First-principles data

## amorphous InGaZnO4 (cooled at 3 K/ps), Ga atom (bonded to 4 O at 1.82 to 1.90 Å), defect-free, quenched sample 5
LAK on r2SCAN geometries results
remark: such values missed their lab check; a learned potential made the glass
gallium-71 quadrupolar coupling C_Q: 18.5 MHz

## amorphous SiO₂ surface with an OH density of 4.1 nm⁻², reaction O-[C3H9Si]* + Ru(dmpd)2 → O-Ru(dmpd)* + [C3H9Si]dmpd (Ru(dmpd)2 = bis(2,4-dimethylpentadienyl)ruthenium) at a full inhibitor layer of (dimethylamino)trimethylsilane (bound by SiMe3(NMe2) + H* → SiC3H9* + C2H7N; 2.8 per nm²), less one molecule per cell,, 1.45 nm² surface unit cell, gas-phase pressure of 10 Pa
transition-state theory on optB88-vdW//r2SCAN+rVV10 results
remark: not checked against measurements; from a constrained structure, not a true saddle; one patch of a glass that a learned potential made; the slab has a lower form; with estimated vibrations
lg(k/s⁻¹) for the reaction starting from the adsorbed state, 250 °C: -13.9